Calculated properties

Within r2SCAN, AlRhF6 [Fm-3m] is found to have a shear modulus of 57 GPa and a Young's modulus of 149 GPa.

a (3 3 1)-oriented Sr2CuVO6 surface [Fm-3m] was studied in r2SCAN (remark: may be polar), where its surface energy equals 1.13 J/m².

Within r2SCAN+rVV10, Hf4TeSe7 [P3m1] is found to have a volume of 26.1 Å³ per atom.

Within r2SCAN, Ca6Mg6Pd6H [P-6] (no spin) is found to have a formation energy of -0.57 eV per atom.